Compound  Space group  Theory  Remark  Electron effective mass [mₑ]
AgBr₄Cs₅  I4/mmm, tetragonal  DFT-r2SCAN  -  0.45
GdHS  P6₃/mmc, hexagonal  WC  -  0.82
ordered In₀.₅Al₀.₅S  Cm, monoclinic  r2SCAN+rVV10  -  0.21
Ba₃In₄O₉  R3, rhombohedral  DFT-PBEsol  -  0.27
CuI₂K  I4̄2d, tetragonal  mBJ  -  0.37
HfMgO₆Sc₂  R3, rhombohedral  r2SCAN+rVV10  doubtful  2.21
ordered Hg₀.₂₅Mg₀.₇₅Te₀.₂₅Se₀.₇₅  R3m, rhombohedral  DFT-r2SCAN  -  0.17
Ca4TeO3  Pm-3m  DFT-HSE06  -  0.47
Cu₂GeS₃TeZn  Cm, monoclinic  SCAN  -  0.12
KORb  F4̄3m, cubic  DFT-PBEsol  -  0.36
ZrHf2SSe5  P3m1  rVV10  -  0.49
Be₃Se₂Te₃Zn₂  R3m, rhombohedral  TM  -  0.20